DFT results

- strontium ruthenium cobalt oxide (Sr2RuCoO6) (C2/m, no. 12): BLYP (remark: doubtful: it includes the strain energy of another functional's geometry) formation energy from the elements -1.80 eV per atom
- Y3PBi2 (P-3m1, no. 164): SevenNet-0 (machine-learned potential) formation energy from the elements -1.16 eV per atom
- Sc4CPb2 (I4/mmm, no. 139): HSE06 formation energy from the elements -0.79 eV per atom
- intermetallic Rh2CoAl2 (I4/mmm, no. 139): PBEsol formation energy from the elements -0.42 eV per atom
- intermetallic LaAu4Cd3 (P4/mmm, no. 123): MS-B86bl (remark: doubtful: it includes the strain energy of another functional's geometry) formation energy from the elements -0.30 eV per atom
- Ag3NbS3Se (R3m): LDA (remark: doubtful: it includes the strain energy of another functional's geometry) formation energy from the elements -0.43 eV per atom
- rhodium gallium arsenide (Rh5GaAs) (P4/mmm, no. 123): HSE06 (remark: doubtful: it includes the strain energy of another functional's geometry) formation energy from the elements -0.49 eV per atom
- NbTiPt2S8 (C2/m): rVV10 formation energy from the elements -0.87 eV per atom
- Y3ZnGa2 (I4/mmm), I4/mmm order with 56% unlike pairs: PET-MAD-S 1.6 (machine-learned potential) formation energy from the elements -0.59 eV per atom
- intermetallic TaMo6Cr (Cmmm, no. 65): HSE06 formation energy from the elements 0.12 eV per atom
- intermetallic CrRu3Co2 (Amm2, no. 38): SevenNet-l3i5 (machine-learned potential) formation energy from the elements 0.04 eV per atom
- LuAgS2 (I41md): PBEsol formation energy from the elements -1.28 eV per atom
- Sn6SSeTe4 (Cm, no. 8): PET-MAD-S 1.6 (machine-learned potential) formation energy from the elements -0.31 eV per atom
- intermetallic WAl8 (I4/mmm, no. 139): SevenNet-0 (machine-learned potential) (remark: doubtful: it relaxed to a cell whose proportions differ from the given one's by over 8%) formation energy from the elements -0.13 eV per atom
- SrCuTeF (P4/nmm, no. 129): HSE06 (remark: doubtful: it includes the strain energy of another functional's geometry) formation energy from the elements -2.10 eV per atom
- zirconium platinum germanide (ZrPt3Ge4) (Pm, no. 6): r2SCAN formation energy from the elements -0.48 eV per atom
- C8H4N2S2 (P21/c, no. 14): rVV10 formation energy from the elements -0.01 eV per atom
- GeSi5N8 (F-43m, no. 216): PET-OMAD-S (machine-learned potential) formation energy from the elements -1.03 eV per atom
- magnesium manganese silicide (MgMnSi) (P4/nmm, no. 129): OFR2 (remark: doubtful: it includes the strain energy of another functional's geometry) formation energy from the elements -0.29 eV per atom
- MgNiAgIn (P-42m): SCAN+rVV10 (remark: doubtful: it includes the strain energy of another functional's geometry) formation energy from the elements -0.16 eV per atom
- silver zinc aluminum telluride (AgZn2AlTe4) (I-42m, no. 121): MACE-MPA-0 (machine-learned potential) formation energy from the elements -0.44 eV per atom
- Cd4S3Se (Pc, no. 7): MS1 (remark: doubtful: it includes the strain energy of another functional's geometry) formation energy from the elements -0.63 eV per atom
- barium magnesium fluoride (Ba2MgF6) (I4/mmm, no. 139): vdW-DF2 formation energy from the elements -4.36 eV per atom
- Zn3Al2S5Se (R3, no. 146): LDA (remark: doubtful: it includes the strain energy of another functional's geometry) formation energy from the elements -0.95 eV per atom
- lanthanum iridium carbide (LaIrC2) (P41, no. 76): PBEsol formation energy from the elements -0.33 eV per atom
- YNiSi (I41md): SevenNet-0 (machine-learned potential) formation energy from the elements -0.84 eV per atom
- GeSn3TeSe3 (Imma, no. 74), Imma order with 42% unlike pairs: PET-OMAD-S (machine-learned potential) formation energy from the elements -0.33 eV per atom
- GaB2N2P (P3m1): LAK (remark: doubtful: it includes the strain energy of another functional's geometry) formation energy from the elements -0.37 eV per atom
- HfTiS2Se2 (P2/m, no. 10): vdW-DF2 formation energy from the elements -1.43 eV per atom
- niobium vanadium germanide (NbV3Ge8) (Immm, no. 71): PBEsol formation energy from the elements -0.26 eV per atom
- Ga2SbAs (P-6m2, no. 187): SevenNet-l3i5 (machine-learned potential) formation energy from the elements 0.03 eV per atom
- Ga5AlN2Sb4 (P3m1): PET-MAD-S 1.6 (machine-learned potential) formation energy from the elements 0.10 eV per atom